Calculated properties

r2SCAN predicts that H adatom on bcc Mo(110), one per surface cell (112 Å² surface supercell) has a mean Mo-H bond length between added atoms and substrate of 1.99 Å.

r²SCAN+rVV10 predicts that atomic F adsorbed on bare tetragonal SrTiO3(001), TiO2-ended (θ = 0.83 nm⁻²) (remark: a self-trapped state could be lower; the gap nearly closes, so it's sensitive to the cell and method; the real surface's reconstruction is left out) has a min. d(F–Ti), adsorbate F to surface Ti of 1.77 Å.

RPBE//rev-vdW-DF2 predicts that the reaction CH3C(C)C(CH3)O* + O* → CH3C(C)C(CH2)O* + OH* on Ru(0001) (remark: not checked against measurements) has a reaction energy at infinite separation of the adsorbed species of 0.81 eV.

r²SCAN-D4//PBE0-D3(BJ) predicts that the gas-phase reaction B(OtBu)3 + NH3 → B(NH2)(OtBu)2 + tBuOH (remark: not checked against measurements) has a ΔH_rxn at 298 K of 39.6 kJ/mol.